formula; system; theory; remark; (0/-2) charge transition level above the VBM of 4H-SiC [eV]
interstitial O near the interface of SiO2 with the ±c faces of 4H-SiC; 0.3 Å into the 4H-SiC from interface 1, the Si face, (0001), of 4H-SiC against SiO2, bonded to 1 C + 1 Si at charge 0, bonded to 2 Si at charge -2; HISS; "one site in one model; the defect moves or rebonds away from this site; its depth differs with its charge; the same calculation in HSE06 missed its lab check"; 2.87